DFT results

| Formula | Space group | Method | Remark | Result | measured |
|---|---|---|---|---|---|
| Al2CrS4 | No. 82 | r²SCAN | - | ∂E_g/∂p -26.4 meV/GPa; calculated band-gap deformation potential dE_g/d ln V 1.13 eV; calculated volume deformation potential of the minimum direct band gap 1.18 eV; logarithmic volume derivative of the magnetic moment 0.09; bulk modulus B 42.9 GPa | - |
| Ba4SiAs4 | No. 137 | r2SCAN+rVV10 | - | ∂E_g/∂p -30.6 meV/GPa; calculated band-gap deformation potential dE_g/d ln V 1.25 eV; calculated volume deformation potential of the minimum direct band gap 0.93 eV; bulk modulus B 40.8 GPa | - |
| Y3BiO7 | No. 63 | r²SCAN | - | ∂E_g/∂p 24.6 meV/GPa; calculated band-gap deformation potential dE_g/d ln V -3.87 eV; calculated volume deformation potential of the minimum direct band gap -4.06 eV; bulk modulus B 157 GPa | - |
| SrHo2O4 | No. 62 | r²SCAN | 4f levels left out | ∂E_g/∂p -4.9 meV/GPa; calculated band-gap deformation potential dE_g/d ln V 0.61 eV; calculated volume deformation potential of the minimum direct band gap 0.61 eV; bulk modulus B 124 GPa | - |
| clinopyroxene NaMnGe2O6 | - | r2SCAN+U | - | ∂E_g/∂p 44.0 meV/GPa; calculated band-gap deformation potential dE_g/d ln V -3.88 eV; calculated volume deformation potential of the minimum direct band gap -3.88 eV; logarithmic volume derivative of the magnetic moment 0.11; bulk modulus B 88.2 GPa | - |
| C7H11KO9S | No. 2 | r2SCAN+rVV10 | - | ∂E_g/∂p -23.5 meV/GPa; calculated band-gap deformation potential dE_g/d ln V 0.44 eV; calculated volume deformation potential of the minimum direct band gap 1.41 eV; bulk modulus B 18.7 GPa | - |
| C14H19NO | No. 7 | r2SCAN+rVV10 | - | ∂E_g/∂p -105 meV/GPa; calculated band-gap deformation potential dE_g/d ln V 1.31 eV; calculated volume deformation potential of the minimum direct band gap 0.65 eV; bulk modulus B 12.4 GPa | - |
| Cs2Mo3O9(SeO3) | P63 | r²SCAN | - | ∂E_g/∂p -12.0 meV/GPa; calculated band-gap deformation potential dE_g/d ln V 0.43 eV; calculated volume deformation potential of the minimum direct band gap 0.42 eV; bulk modulus B 36.0 GPa | - |
| NaAgC2 | No. 123 | r²SCAN | - | ∂E_g/∂p -166 meV/GPa; calculated band-gap deformation potential dE_g/d ln V 4.56 eV; calculated volume deformation potential of the minimum direct band gap 2.40 eV; bulk modulus B 27.5 GPa | - |
| Ca3Al2N4 | No. 15 | r²SCAN | - | ∂E_g/∂p -0.1 meV/GPa; calculated band-gap deformation potential dE_g/d ln V 0.01 eV; calculated volume deformation potential of the minimum direct band gap 0.01 eV; bulk modulus B 120 GPa | - |
| KVP2O7 | P21/c | r2SCAN+U | - | ∂E_g/∂p 0.2 meV/GPa; calculated band-gap deformation potential dE_g/d ln V -0.01 eV; calculated volume deformation potential of the minimum direct band gap -0.11 eV; logarithmic volume derivative of the magnetic moment 0.03; bulk modulus B 55.1 GPa | - |
| Mg30ZnCrO32 | No. 123 | r2SCAN+U | - | ∂E_g/∂p -8.6 meV/GPa; calculated band-gap deformation potential dE_g/d ln V 1.44 eV; logarithmic volume derivative of the magnetic moment 0.06; bulk modulus B 167 GPa | - |
| SnO2 | No. 60 | r²SCAN | - | ∂E_g/∂p 62.9 meV/GPa; calculated band-gap deformation potential dE_g/d ln V -12.2 eV; calculated volume deformation potential of the minimum direct band gap -12.3 eV; bulk modulus B 194 GPa | SnO2 (P42/mnm): bulk modulus 205 GPa |
| Cu2Se3O6 | No. 2 | r2SCAN+rVV10 | - | ∂E_g/∂p -64.6 meV/GPa; calculated band-gap deformation potential dE_g/d ln V 1.60 eV; calculated volume deformation potential of the minimum direct band gap 1.42 eV; logarithmic volume derivative of the magnetic moment -0.01; bulk modulus B 24.8 GPa | - |
| WMoSe3S | P-6m2 | r2SCAN+rVV10 | - | ∂E_g/∂p -17.0 meV/GPa; calculated band-gap deformation potential dE_g/d ln V 0.67 eV; calculated volume deformation potential of the minimum direct band gap -1.53 eV; bulk modulus B 39.5 GPa | - |
| RbNbO(AsO4)Cl | No. 129 | r²SCAN | - | ∂E_g/∂p -104 meV/GPa; calculated band-gap deformation potential dE_g/d ln V 3.24 eV; calculated volume deformation potential of the minimum direct band gap 3.41 eV; bulk modulus B 31.0 GPa | - |
| Y2CF2 | P-3m1 | r²SCAN | - | ∂E_g/∂p -0.5 meV/GPa; calculated band-gap deformation potential dE_g/d ln V 0.06 eV; calculated volume deformation potential of the minimum direct band gap 0.44 eV; bulk modulus B 124 GPa | - |
| Cd2Sb2O7 | No. 227 | r²SCAN | - | ∂E_g/∂p 43.4 meV/GPa; calculated band-gap deformation potential dE_g/d ln V -7.74 eV; calculated volume deformation potential of the minimum direct band gap -7.49 eV; bulk modulus B 178 GPa | - |
| BiInWO6 | P-31c | r²SCAN | - | ∂E_g/∂p -39.9 meV/GPa; calculated band-gap deformation potential dE_g/d ln V 5.12 eV; calculated volume deformation potential of the minimum direct band gap 5.21 eV; bulk modulus B 128 GPa | - |
| orthorhombic YF3 | - | r²SCAN | - | ∂E_g/∂p 49.7 meV/GPa; calculated band-gap deformation potential dE_g/d ln V -5.77 eV; calculated volume deformation potential of the minimum direct band gap -5.77 eV; bulk modulus B 116 GPa | - |
| C14H10O4N2 | No. 2 | r2SCAN+rVV10 | - | ∂E_g/∂p -28.9 meV/GPa; calculated band-gap deformation potential dE_g/d ln V 0.42 eV; calculated volume deformation potential of the minimum direct band gap 0.06 eV; bulk modulus B 14.5 GPa | - |
| TiFeCoGa | No. 216 | r²SCAN | - | ∂E_g/∂p -0.2 meV/GPa; calculated band-gap deformation potential dE_g/d ln V 0.05 eV; calculated volume deformation potential of the minimum direct band gap 0.03 eV; bulk modulus B 213 GPa | - |
| MnIn2SeS3 | No. 1 | r2SCAN+rVV10 | - | ∂E_g/∂p 10.8 meV/GPa; calculated band-gap deformation potential dE_g/d ln V -0.38 eV; calculated volume deformation potential of the minimum direct band gap -0.38 eV; logarithmic volume derivative of the magnetic moment 0.04; bulk modulus B 35.3 GPa | - |
| Hg(OH)F | No. 19 | r²SCAN | - | ∂E_g/∂p -85.5 meV/GPa; calculated band-gap deformation potential dE_g/d ln V 3.63 eV; calculated volume deformation potential of the minimum direct band gap 2.18 eV; bulk modulus B 42.4 GPa | - |